{"formula": "bare GaN(10-10)", "case": "surface N atom (bonded to 3 Ga, and to Al of the adsorbate; level with the adsorbate-free surface's top heavy atom) beside reacted AlMe2(OiPr) (split into C4H10AlO (on Ga and N) and CH3 (on Ga)), coverage 1.01 per nm²", "xc": "r2SCAN on r2SCAN+rVV10 geometries", "remark": "other products may be lower", "net Bader charge of the nitrogen atom in the ground state [e]": -1.81, "q_Bader(N) with the core hole (hole charge included) [e]": -1.45}
{"formula": "hydroxylated monoclinic HfO2(001), with 7.6 bridging OH per nm²", "case": "N atom (in C2H6HfN; bonded to 2 C and Hf) of the adsorbed product of the step O-H* + (O)2Hf(NMe2)2* → (O)3Hf(NMe2)* + HNMe2 (earlier: Hf(NMe2)4 binds at O-H and loses NMe2 as HNMe2, then the grafted group loses NMe2 as HNMe2 to another O-H), coverage 0.95 per nm²", "xc": "r2SCAN on r2SCAN+rVV10 geometries", "remark": "the product may have lower forms", "net Bader charge of the nitrogen atom in the ground state [e]": -1.33, "q_Bader(N) with the core hole (hole charge included) [e]": -1.21, "Bader electrons gained by the adsorbate upon core-hole creation (overestimates the charge transfer)": 0.24}
{"formula": "wurtzite aluminum nitride", "sg": "P63mc", "case": "Ti_Al–Y_Al complex, defect charge of +1", "xc": "DFT (r2SCAN)", "Bader effective charge of an individual N atom at a distance of 1.3 Å from the defect center [e]": -1.98, "Bader effective charge of an individual N atom at a distance of 1.9 Å from the defect center [e]": -2.16, "average partial charge from Bader analysis of 2 nitrogen atoms 2.7 Å away from the defect center [e]": -2.26, "Bader effective charge of an individual Al atom at a distance of 2.8 Å from the defect center [e]": 2.40, "average partial charge from Bader analysis of 2 nitrogen atoms 3.0 Å away from the defect center [e]": -2.13, "average partial charge from Bader analysis of 2 nitrogen atoms 3.3 Å away from the defect center [e]": -2.40}
{"formula": "TiN(111) with NH adsorbed at 100% of the lattice positions that the next N atoms would occupy", "case": "surface N atom (bonded to 3 Ti, and to Zn of the adsorbate; level with the adsorbate-free surface's top heavy atom) beside the adsorbed product of the step N-H* + ZnEt2 → N-ZnEt* + C2H6, θ = 1.08 nm⁻²", "xc": "r2SCAN on r2SCAN+rVV10 geometries", "remark": "an idealized termination; the product may have lower forms", "net Bader charge of the nitrogen atom in the ground state [e]": -1.49, "q_Bader(N) with the core hole (hole charge included) [e]": -1.31}